First-principles data

tetragonal intermetallic Sc3Ti3Ru2Al4 [I4/mmm] by PBEsol => volume 16.4 Å³/atom
rhombohedral KN3 (potassium azide) [R-3m] by WC => calculated band gap 4.28 eV